Simulation summary

With PBEsol + transition-state theory with r2SCAN vibrations, we obtain for the Pt adatom on Al/Pt-terminated fluorite PtAl2(110) (ideal cut) (remark: the same calculation in r2SCAN missed its lab check on pure metals' adatoms; this ideal face wouldn't be stable in equilibrium) a log10 of the defect diffusion coefficient in cm²/s at 300 °C perpendicular to [-110] of -25.7.